Crystal	Case	Method	Remark	Rh 3d5/2 binding energy (referenced to the Fermi level, calibrated to one measured line) [eV]	Rhodium 3d5/2 core-electron binding energy shift (ΔCEBE) from the same level in the substrate [eV]
pristine rhodium (111) substrate	surface Rh atom (bonded to 9 Rh, and to Nb of the adsorbate; 0.1 Å below the adsorbate-free surface's top heavy atom) beside intact adsorbed NbCl5, surface coverage 1.01 nm⁻²	PBEsol ΔSCF on r2SCAN+rVV10 geometries	its lab check passed, but had no case like this; at best metastable, as a reacted form is lower	307.02	-0.20